compound & symmetry & system & functional & remark & result \\
\hline
amorphous oxide of In and Ga in the atomic ratio 2:1 & - & In atom (bonded to 6 O; 3.89 Å from the defect) at an O vacancy (charge 0; the missing O was bonded to 2 In and 1 Ga; nearest metals Ga at 1.5 Å, In at 1.9 Å, In at 2.4 Å, In at 3.2 Å and Ga at 3.3 Å) & LAK on r²SCAN geometries & such values missed their lab check, which had only other elements; a learned potential made the glass & quadrupole coupling constant C_Q of ¹¹⁵In -349 MHz \\
transition state for diffusion of O into the Si-terminated C49-TiSi2(021) surface & - & axes a < c < b, 1.2 O atoms/nm², between its most stable site up to 2.37 Å deep and that 2.37 to 4.73 Å deep & rev-vdW-DF2 & the real surface would probably be partly covered by its own adatoms & maximum host-atom displacement Δr_max 0.68 Å; host-lattice distortion energy E_dist 1.35 eV \\
h-boron nitride & P6_3/mmc, hexagonal & Al–B defect pair (Al_B–B_N), at the measured lattice, charge -2, atom: B with 3 B at 1.60 to 1.79 Å and 1 Al at 1.88 Å, part of the defect & r²SCAN ΔSCF & such values missed their lab check, which had only other elements & B 1s core-level shift relative to the perfect crystal -7.86 eV; initial-state contribution to the B 1s core-level shift relative to the perfect crystal -6.62 eV; screening contribution to the B 1s binding-energy shift with respect to the pristine crystal -1.24 eV \\
ordered Hf0.5Zr0.5O2 & Pc, monoclinic & Sr–Ti defect pair (Sr_Hf–Ti_Hf), polar orthorhombic phase, Hf and Zr in alternate (001) planes, charge -1, spin 1/2, about C1 symmetry, nucleus: Sr with 8 O at 2.33 to 3.02 Å, part of the defect, 2.33 Å from the atom with the most spin & r²SCAN on HSE06 geometries & this charge is never the stable one; the isotropic part lacks core polarization & strontium-87 Fermi-contact hyperfine coupling -24.5 MHz; dipolar hyperfine coupling constant T of ⁸⁷Sr (A∥ = a_iso + 2T) -6.82 MHz \\
HfF4(-111) & - & ligand transfer F* + HCl → Cl* + HF, which hands Cl to a top Hf atom (originally bonded to 6 F), 1.78 nm² cell & rev-vdW-DF2//r²SCAN+rVV10 & r2SCAN+rVV10 missed its lab check on barriers; a more strongly bound state lies off this path; the barrier may be largely the molecule's release from another site & overall barrier including desorption (largest rise from any state to a later one) 0.57 eV \\
a free-standing (101) film of 6 cation layers cut from tetragonal (P42/nmc) Hf0.5Zr0.5O2 & - & indexed on a 3.6 × 3.6 × 5.2 Å cell, Hf and Zr in alternate planes, bare, doped with 2 Sc for Hf and 1 O vacancy per 45 Å² cell, dopants in the outermost cation layer & one-shot HSE06 on r²SCAN+rVV10 orbitals and geometries & not checked against measurements; the doped film is only metastable; the k-mesh can miss a band edge & ionization energy of the surface near the dopants 7.40 eV; ionisation potential of the surface furthest from the dopants 7.65 eV; EA (surface nearest the dopants) 2.01 eV; χ (surface far from the dopants) 2.25 eV; calculated E_g (counting any surface states) 5.39 eV \\
m-zirconium dioxide & - & Cl–F defect pair (Cl_O–F_i), charge +1, spin 1/2, on the O site with 3 Zr at a mean 2.09 Å, about C1 symmetry, nucleus: O with 3 Zr at 2.05 to 2.16 Å, 4.6 Å from the atom with the most spin & HSE06 & this charge is never the stable one & ¹⁷O isotropic hyperfine coupling constant -6.64 MHz; axial component of the ¹⁷O hyperfine tensor, (A∥ − A_iso)/2 -6.20 MHz; ¹⁷O quadrupole coupling constant -1.00 MHz; EFG asymmetry parameter η 0.63; Voronoi atomic spin population ρ 0.037 electrons; s-projected spin magnetization within the atom's PAW sphere 0.001 electrons \\
amorphous Hf2Si2O5N2 & - & reaction Si-N + H2 → Si-H + H-N of one molecule with one Si-N bond, mean over 3 typical bonds & rev-vdW-DF2 on r²SCAN+rVV10 geometries & the same calculation in r2SCAN+rVV10 missed its lab check on reaction energies; a learned potential made the glass; the search is unsure in glasses with a metal; many such bonds gave no path; at some sites the attacked bond doesn't fully break & overall reaction energy from the free gas molecule and guest-free glass to the product (negative if downhill) 1.24 eV \\
α-cristobalite SiO2(101) slab carrying 4.9 OCH3 per nm² of surface & - & O atom (in OH; bonded to H, and to C of the surface; accepting an H bond from O, donating an H bond to O) of reacted H2O (split into CH4O (with CH3 from the slab, with no bond to the surface) and H (on O)), coverage 0.61 per nm² & r²SCAN ΔSCF on r²SCAN+rVV10 geometries & not checked against measurements; other products may be lower & oxygen 1s core-electron binding energy shift (ΔCEBE) from O bonded to 2 H in gaseous H2O -2.20 eV; O 1s XPS shift due to initial-state effects, relative to O with 2 bonded H neighbors in H2O vapor -0.14 eV; screening term in ΔE_B(O 1s) relative to O bound to 2 H in H2O(g) -2.06 eV \\
silicon-I & - & N–C defect pair (N_Si–C_i), net spin 1 μB at charge 0 and 0 μB at charge -1 & HISS & such values missed their lab check & free-to-bound emission linewidth at 0 K (hole capture in charge state -1) 0.20 eV \\
V_O near the SiO2/4H-SiC(1-100) interface & - & 2.0 Å into the amorphous SiO2 from interface 1, at a site bonded to 2 Si & HSE06 & one site in one model & net spin moment of the cell at charge +2 0.00 μB; shortest Si-Si distance across the vacancy in charge state +2 4.12 Å \\
lone Rh adatom on an octahedrally coordinated (1T) SnS2 monolayer & - & - & HSE06//r²SCAN+rVV10 & the same calculation in r2SCAN+rVV10 missed its lab check on barriers & activation energy for adatom hopping along the easiest direction 1.651 eV \\
amorphous oxide of In and Ga in the atomic ratio 1:2 & - & Ga atom (bonded to 5 O; 3.64 Å from the defect) at an O vacancy (charge +2; the missing O was bonded to 1 In and 2 Ga; nearest metals Ga at 2.4 Å, In at 2.5 Å, Ga at 2.5 Å, In at 3.1 Å and Ga at 3.6 Å) & r2SCAN & not checked against measurements; a learned potential made the glass; includes a lasting rearrangement of the glass; without the cell's charged background, about 0.2 eV higher per unit of positive charge; with the core hole its sign may differ & initial-state ΔBE(Ga 1s) vs. the Ga mean in the defect-free film 0.16 eV; defect-induced initial-state shift in the Ga 1s binding energy of the same atom -0.07 eV \\
Ge–O bond cleavage in Ge(OH)3-OSiH3 (a cluster model of SiGe oxide) by aqueous OH⁻ & - & 1 further explicit water, etchant at 1 mol/L, associative path & DLPNO-CCSD(T)/CBS//B3LYP-D4 plus ωB97M-V/SMD solvation & this method missed its lab check; the change with temperature is unreliable; with so few waters the barrier may be far off & log10(k_Eyring/s⁻¹) per bond at 80 °C with 1 mol/L etchant 6.5 \\
SiO2 (amorphous) between the (111) faces of two platinum electrodes & - & Si atom (bonded to 4 O at 1.62 to 1.63 Å; 3.0 Å into the amorphous SiO2 from the electrode's outer plane) in a stack & LAK ΔSCF on r²SCAN geometries & atoms' shifts narrowly missed their lab check; one small model of the interface; the stack has a lower, rebuilt form; the oxide's binding energies are probably too high & Si 2p core-electron binding energy (CEBE) from the Fermi level, with one-line calibration to experiment 102.44 eV \\
the reaction AlH(Me-amd)* → AlH* + Me-amd* on Al-terminated Ni2Al3(10-11) & - & Me-amd: N,N'-dimethylacetamidinate & rev-vdW-DF2 & this method missed its lab check & barrier height from the adsorbed reactant to the transition state 0.74 eV \\
a Si dangling bond (backed by one Ge, one O and one Si) near the interface of HfO2/SiO2 on Si0.5Ge0.5(001) strained to Si & - & 0.4 Å into the Si0.5Ge0.5 from interface 4, the lower (001) face of Si0.5Ge0.5 against SiO2, total charge 0, reaction: Si-H + H′2 → Si-H′ + HH′ & HISS & one path at one site in one model; the products have a lower arrangement; the same calculation in HSE06 missed its lab check & energy of the reaction end point, taking the isolated charge-neutral passivated site plus H2(g) as zero 0.49 eV \\
zinc-blende GaAs & F-43m & Se migration by the vacancy mechanism, path: the lowest for long-range travel, on As's site, paired with a vacancy of As, charge +2 & r2SCAN & the pair may not be bound; a rival form or path lies close; this method missed its lab check & minimum eigenvalue of ΔP_ij = P_ij(saddle) − ⟨P_ij(ground state)⟩, averaged over orientations, P being the elastic dipole tensor (positive for expansion) -3.2 eV; intermediate principal value of the saddle-point elastic dipole tensor relative to the orientation-averaged ground state (positive = expansive) 0.4 eV; largest eigenvalue of ΔP_ij = P_ij(saddle) − ⟨P_ij(ground state)⟩ averaged over orientations (positive for lattice expansion) 15.6 eV \\
(10-14) facet of NiCl2 & - & ligand transfer Cl* + BBr3 → Br* + BClBr2, which hands Br to a top Ni atom (originally bonded to 5 Cl), 1.44 nm² cell & r²SCAN+rVV10 & - & new Br–Ni bond length in the product 2.43 Å \\
Cu2Al3 & P-3m1 & free-standing 1.09 nm diameter [0001] nanowire, 32 atoms per repeat, as Al19Cu13, 300 K, current along the wire & RPBE on rescaled r²SCAN geometries & not checked against measurements & ballistic conductance G_b with E_F shifted by -0.2 eV 6.06 G₀; ballistic conductance G_b with E_F shifted by -0.1 eV 7.04 G₀; ballistic conductance G_b with E_F shifted by +0.1 eV 8.35 G₀; ballistic conductance G_b with E_F shifted by +0.2 eV 7.56 G₀ \\
beta-gallium(III) oxide & - & Hf–Li defect pair (Hf_Ga–Li_Ga), charge +1, spin 1, on the Ga site with 4 O at a mean 1.84 Å and the Ga site with 6 O at a mean 2.00 Å, about C1 symmetry, nucleus: Ga with 6 O at 1.92 to 2.09 Å, 2.02 Å from the atom with the most spin & r²SCAN on HSE06 geometries & the isotropic part lacks core polarization; in a test radical the isotropic part was over 25% off the all-electron value & Fermi contact term for ⁶⁹Ga -32.9 MHz; dipolar hyperfine coupling T(⁶⁹Ga) (A∥ = A_iso + 2T) -0.41 MHz \\
bare rutile GeO2(110) & - & ordered monolayer of the carboxylic acid C19H38O2 (R-COOH → RCOO* + H*, R = octadecyl, H* on a surface anion), 3.74 molecules per nm², 2 per cell & rev-vdW-DF2 & this kind of calculation missed its lab check; sensitive to the slab's thickness & z_max(molecules) − z_max(uncoated surface), excluding H atoms 16.7 Å \\
amorphous oxide of Ga and Zn in the atomic ratio 5:1 & - & Ga atom (bonded to 4 O at 1.84 to 1.86 Å), defect-free, quenched sample 7 & LAK on r²SCAN geometries & such values missed their lab check; a learned potential made the glass & ⁷¹Ga NMR quadrupolar coupling parameter C_Q -18.4 MHz \\
encounter complex of the gas-phase protolysis V(N(CH3)2)4 + HCOOH → V(N(CH3)2)3(HCOO) + HN(CH3)2 & - & doublet & PBE0-D3(BJ)//ωB97X-D3(BJ) & not checked against measurements & H(298 K) − ΣH(free reactants, 298 K) -44.8 kJ mol⁻¹ \\